Computed values

w-Al₀.₆₇Sc₀.₃₃N(0001) capacitor (W(110) electrodes, shorted, V = 0), 8 cation planes thick, ordered alloy with zigzag chains of the rarer cation, bcc W strained to fit the film, abrupt single-domain model, with 1 N added for each outermost cation at its top interface, polarized away from the top interface; LDA on r²SCAN+rVV10 geometries (remark: not checked against measurements; an electrode reconstructed); internal electric field along the film normal (positive along the polarization) -5.6 MV/cm
bare RuAl(110), ordered monolayer of the alkyne C14H26 (R-C≡CH → RCC* + ½ H2, R = dodecyl); r²SCAN+rVV10 on rev-vdW-DF2 geometries (remark: not checked against measurements; r2SCAN+rVV10's magnetism here may be an artefact; a small difference, which magnifies errors); differential reaction energy per molecule from 3.19 to 3.99 molecules/nm² (negative = favorable) -3.9 eV; differential reaction energy per molecule from 3.99 to 5.32 molecules/nm² (negative = favorable) -2.3 eV
elementary step CH₃OH* → CH₃* + OH* over Ir(211) at an (EtCp) precoverage of 1.6 per nm², 1.82 nm² surface supercell; harmonic transition-state theory on rev-vdW-DF2 (remark: this method missed its lab check on clean surfaces' barriers); log10 k_fwd (s⁻¹) at 200 °C -1.1; log10 k_fwd (s⁻¹) at 300 °C 1.3; log10 k_fwd (s⁻¹) at 400 °C 3.0; lg(k_rev/s⁻¹) at 300 °C, site-normalised, unit coverages -9.3; common logarithm of the reaction probability per surface collision from the gas phase at 300 °C, layer blocking not included -8.7
hydroxylated (0001) surface of wurtzite ZnO with 5.6 bridging OH groups per nm², Cl atom (in ClH2Si; bonded to Si) of reacted SiH2Cl2 (split into ClH2Si (on O) and Cl (on Zn)), adsorbed at an areal density of 0.92/nm²; HSE06 ΔSCF on r²SCAN+rVV10 geometries (remark: its lab check passed, but had no case like this; the slab has an unscreened polarization field; the slab's own field lowers the top's lines by roughly 0.2 eV against the substrate's; other products may be lower); EB(Cl 2p3/2) (adsorbate-free surface E_vac = 0, calibrated to one experimental line) 203.13 eV
amorphous indium-zinc oxide (2:1 In:Zn), In atom (bonded to 5 O; to 6 O without the defect; 2.83 Å from the defect) at interstitial H (charge +1; as a hydroxyl; nearest metals Zn at 2.4 Å, In at 2.6 Å, In at 2.8 Å, In at 2.9 Å and In at 3.0 Å); HSE06 on r²SCAN geometries (remark: such values missed their lab check, which had only other elements; a learned potential made the glass; the structure isn't a minimum in HSE06); C_Q(¹¹⁵In) -68 MHz
hydroxylated (0001) surface of α-Al₂O₃ at a bridging OH coverage of 15.3 nm⁻², band of the O-H stretch of hydrogen-bonded OH bonded to two Al (one mode per cell) at the reacting site before the step O-H* + Si(nPr)Cl3 → O-Si(nPr)Cl2* + HCl, 1.4 nm² supercell; r²SCAN+rVV10 (remark: not checked against measurements); per-cell infrared absorption intensity for light polarized normal to the surface 0.3 km/mol
deposition of solid Pt from gaseous Pt(CH₃)₂(CO)₂ and NH₃ by Pt(CH₃)₂(CO)₂ + 2 NH₃ → Pt + 2 HCN + 2 CO + 5 H₂, with all other species gaseous; optB88-vdW//rev-vdW-DF2 (remark: this method missed its lab check, putting depositions too far uphill); ZPE-uncorrected reaction energy (electronic energies only) 5.39 eV; Gibbs free energy of reaction at 200 °C and 1 bar partial pressure of each gas 0.70 eV; Gibbs free energy of reaction at 300 °C and 1 bar partial pressure of each gas -0.04 eV; Gibbs free energy of reaction at 400 °C and 1 bar partial pressure of each gas -0.79 eV
4H-SiC [P63mc], As on Si's site next to Mg on Si's site, in its lowest form at each charge; hybrid DFT (HSE06) (remark: not checked against measurements); relaxation volume ΔV_rel of the 0 charge state 9.3 Å³; dE_f/dε for biaxial strain in the (001) plane, tension positive, q = 0 -235 meV/%; minimum ∂E_form/∂ε over orientations, uniaxial tension along [100] with lateral relaxation, charge state 0 -123 meV/%; maximum ∂E_form/∂ε over orientations, uniaxial tension along [100] with lateral relaxation, charge state 0 -69 meV/%
gaseous GaCl(NMe2)2, name: chlorobis(dimethylamido)gallium; G0W0@ωB97X-D3(BJ)//ωB97X-D3(BJ); BE of occupied level 1 (levels counted from the highest, degeneracies grouped) 8.3 eV
amorphous indium-gallium oxide (1:5 In:Ga), O atom (bonded to 3 Ga at 1.82 to 2.08 Å), pristine structure from quench run 6; LAK on r²SCAN geometries (remark: such values missed their lab check; a learned potential made the glass); ¹⁷O quadrupole coupling constant (C_Q) 6.02 MHz
ruthenium monosilicide [Pm3̄m, cubic], under uniaxial strain perpendicular to (100), in-plane lattice parameters fixed; DFT (r2SCAN) (remark: run without spin, though a magnetic state lies lower at the highest stress; past the first instability in r2SCAN); relative change in volume ΔV/V0 under 12% tensile strain 12.0 %; relative change in volume ΔV/V0 under 15% tensile strain 15.0 %; relative change in volume ΔV/V0 under 18% tensile strain 18.0 %; relative change in volume ΔV/V0 under 21% tensile strain 21.0 %; relative change in volume ΔV/V0 under 24% tensile strain 24.0 %; relative change in volume ΔV/V0 under 27% tensile strain 27.0 %
(CH₃)₂NNH₂* → N(CH₃)₂* + NH₂* on the Mo(110) surface with 2.3 (Cp) nm⁻² preadsorbed, 1.75 nm² surface supercell; r²SCAN+rVV10//rev-vdW-DF2 (remark: the same calculation in rev-vdW-DF2 missed its lab check on clean surfaces' barriers; any barrier to entering the layer is left out); transition-state energy referenced to the vapour-phase reactant -0.95 eV
amorphous indium-gallium oxide (3:1 In:Ga), In atom (bonded to 5 O; to 6 O without the defect; 2.75 Å from the defect) at an O vacancy (charge +2; the missing O was bonded to 4 In; nearest metals In at 2.2 Å, In at 2.4 Å, In at 2.7 Å, In at 2.7 Å and In at 3.3 Å); HSE06 on r²SCAN geometries (remark: such values missed their lab check, which had only other elements; a learned potential made the glass; includes a lasting rearrangement of the glass); C_Q(¹¹⁵In) -322 MHz
interstitially incorporated Rh in amorphous MgSiO₃, lowest-energy site per supercell, averaged over supercells; DFT (r2SCAN) (remark: not checked against measurements; a learned potential made the glass); (3+/2+) charge transition level above the VBM 0.86 eV; (2+/1+) charge transition level above the VBM 1.06 eV; (1+/0) charge transition level above the VBM 2.76 eV; (0/1-) charge transition level above the VBM 2.83 eV
H interstitial in amorphous In-Ge-O (In:Ge = 5:1), 155-atom model no. 5, EF = E_CBM, chemical potential from ½H₂; HSE06 (relaxed in HSE06) (remark: a learned potential made the glass; the activation energy is too high, to judge by measurements on In-Ga-Zn oxides); E_f + Em (lowest formation energy, long-range migration barrier), q = +1 -0.27 eV
hexagonal wurtzite GaN(0001) slab between the V-terminated (111) surfaces of two VN electrodes shorted together, film: 8 cation layers, single domain, electrodes: rock-salt VN strained to film; LDA on r²SCAN+rVV10 geometries (remark: not checked against measurements; an interface reacted; carriers spilled into the film in r2SCAN+rVV10, so barriers and fields reflect a pinned band edge, not the interface); internal electric field along the film normal (positive along the polarization) 11.0 MV/cm
near-interface oxygen vacancy in a-La₂O₃/a-HfO₂, depth 5.7 Å in a-La₂O₃ from interface 1, site with 4 La bonds, Fermi level at the a-La₂O₃ valence-band maximum, referenced to O₂ molecules; DFT (r2SCAN) (remark: one site in one model; the defect moves or rebonds away from this site; not converged with the cell's size; a lower structure may be missing; not checked against measurements); E_f (q = +2) -0.43 eV
heterostructure of SiO₂ on 4H-SiC with (112̄0) substrate orientation, O atom (bonded to 2 Si at 1.58 to 1.59 Å with an angle of 161°; 4.7 Å from the defect's centre; 4.9 Å into the amorphous SiO2 from the interface) at an O vacancy (charge 0; 2.0 Å into the amorphous SiO2 from the interface) in a stack; r²SCAN ΔSCF on HSE06 geometries (remark: atoms' shifts narrowly missed their lab check; one small model of the interface); ΔBE (O 1s, same atom, with defect minus without) 0.02 eV
(Sc, F) co-substituted perovskite BaTiO₃ (1 Sc on Ti sites and 1 F on O sites per 8 formula units), most stable ordering identified (Cm), optimized at zero stress; r²SCAN+rVV10 (remark: not checked against measurements); O weight at the valence band maximum (VBM) 0.99; CBM Ti fraction 0.89; CBM O fraction 0.09
clean GaAs (110), reaction PH3(g) → PH2* + H* (dissociative adsorption; PH2 goes to the Ga atom and H to the P atom) at two bonded surface atoms (bare Ga and bare P), surface cell area 1.35 nm²; ωB97M-V//r²SCAN+rVV10 (remark: not checked against measurements); E_ads of the unreacted molecule (negative = bound) -0.80 eV; reaction energy from separated reactants to product -0.88 eV
the reaction SiH3Cl* → SiH3* + Cl* on Si-terminated tetragonal MoSi2(112) precovered with 16.9 F per nm², 1.24 nm² cell; RPBE//rev-vdW-DF2 (remark: not checked against measurements; the surface itself rearranges; the layer rearranges into a higher form than its reference, and a lower one may exist; the layer has a lower arrangement that the search missed; may include a further rebuilding of the surface); ΔE_rxn (species adsorbed separately) 2.25 eV
Rh(EtCp)(chd) adsorbed on Rh(211) precovered with 7.3 CO per nm², 1.78 nm² cell, chd: 1,3-cyclohexadiene; r²SCAN+rVV10//rev-vdW-DF2 (remark: the same calculation in rev-vdW-DF2 missed its lab check on clean surfaces; an adsorbate's ring lies on the surface, and has nearly left its metal; the slab's lower magnetic state isn't used; it binds differently on the clean surface); ΔE_ads relative to the clean surface (positive = weaker adsorption) 1.01 eV
gaseous Mo(OH)4F2; ωB97X-D3(BJ); dipole moment 1.56 D
interstitial O₂ molecule in a-InGaZnO of composition In:Ga:Zn = 1:1:2, relative to O₂ gas with EF at the conduction band minimum, for a void-adjacent site whose q = 0 configuration is triplet O₂ with neither O metal-bound; DD-PBE0 (remark: a learned potential made the glass; not checked against measurements, and a related check on crystals missed; without dispersion; one site in one model; includes a lasting rearrangement of the glass); E_f (q = -1) 0.11 eV; E_f (q = -2) -0.83 eV